Compound, System, Functional, IP [eV]
TiCrCl₆, 2D sheet, SOGGA, 5.02